Simulation summary

Formula & Symmetry & System & Functional & Result \\
\hline
B1 Ba3 O3 P1 & P6$_3$/mmc & Si dopant on a B site (SiB) & r²SCAN with HSE06 band edges & unpaired electrons (charge +1) 0.00; unpaired electrons (charge 0) 1; unpaired electrons (charge -1) 0.00 \\
cristobalite-type BPO4 & I-4 & Si on B's site & r²SCAN with HSE06 band edges & unpaired electrons (charge +1) 0.00; unpaired electrons (charge -1) 0.00; unpaired electrons (charge -2) 1; unpaired electrons (charge -3) 0.00 \\